Si, iodine substitutional, charge +2, 1 unpaired electron by DFT-r2SCAN => on-site force constant of I (softest direction) 3.5 eV/Å², on-site force constant of I (intermediate direction) 3.5 eV/Å², on-site force constant of I (stiffest direction) 4.4 eV/Å²